crystal	case	theory	remark	initial-state Sc 2p core-level binding-energy shift relative to the perfect crystal (single atom 2.7 Å from the defect center, lower value of the 2 inequivalent sites at that distance) [eV]	initial-state ΔEB(Sc 2p) w.r.t. perfect crystal (one atom at r = 2.7 Å from defect center, higher-valued of 2 site types at this r) [eV]	initial-state ΔBE(Sc 2p) vs. defect-free crystal (single atom at r = 3.1 Å from defect center) [eV]	initial-state ΔBE(Sc 2p) vs. defect-free crystal (single atom at r = 3.6 Å from defect center) [eV]	initial-state ΔBE(Sc 2p) vs. defect-free crystal (single atom at r = 3.8 Å from defect center) [eV]	initial-state ΔBE(Sc 2p) vs. defect-free crystal (single atom at r = 4.2 Å from defect center) [eV]
bixbyite Sc2O3	pair made of a Zr-on-Sc substitution and a F-on-O substitution, charge -2, on the Sc site with 6 O at 2.08 to 2.16 Å	r2SCAN	such values missed their lab check, which had only other elements	-0.86	-0.13	-0.06	-1.04	-0.62	-0.76